- B1 scandium nitride, +1% strain applied along the [001] axis: PW91 density of electronic states g(E) within roughly 0.2 eV on either side of the Fermi level 0.022 states/eV per atom
- nickel selenide (NiSe) (space group Fm-3m): PET-OMAD-S (machine-learned potential) v_L (polycrystal) 4.756 km s⁻¹, transverse elastic wave velocity in the polycrystal 2.128 km s⁻¹, Debye temperature Θ_D from the average sound velocity 291.9 K
- NaMnP3O9 (space group P-6c2): PBE+U lattice constant a 6.608 Å, cell parameter along the c axis 9.972 Å
- InAl2As3 (space group P3m1), -1% biaxial strain parallel to (0001): GW (G0W0 from LDA) calculated direct gap E_g,dir 1.184 eV
- B20 RuGe, -3% strain along the [110] axis, no transverse cell relaxation: PBEsol E_strained − E_unstrained 14.77 meV/atom, tension-positive uniaxial stress -11.34 GPa
- Na2TaNbO6 (space group R3): PBE (remark: doubtful) orientationally averaged effective hole mass (harmonic average) 3.348 m₀
- Cd2AsCl (space group P3m1), +2% biaxial strain parallel to (0001), zero out-of-plane strain: PET-OMat-S (machine-learned potential) E_strained − E_unstrained 6.597 meV/atom, mean in-plane stress σ_∥ (positive = tensile) 1.585 GPa
- PbSn3O4 (space group Cm): PBE calculated direct gap E_g,dir 1.492 eV
- WMo (space group Cmmm): PET-OMat-S (machine-learned potential) softest optical mode frequency at q = 0 (negative if unstable) 137.2 cm^-1
- Al4N3P (space group P-6m2): PBE+D3(BJ) mass per unit volume 2.829 g/cm3, mean nearest-neighbour (NN) spacing 1.996 Å, lattice constant a 3.456 Å, cell parameter along the c axis 10.27 Å, average distance from the Al site to its 3 nearest neighbors 1.996 Å
- Hf3Zr5N8 (space group P3m1): r2SCAN mass per unit volume 9.661 g/cm3, mean nearest-neighbour (NN) spacing 2.274 Å, lattice constant a 3.166 Å, cell parameter along the c axis 21.85 Å
- copper scandium oxide (CuScO2) (space group P6_3/mmc), with the lattice vectors of CuGaO2: PBE B_0 217 GPa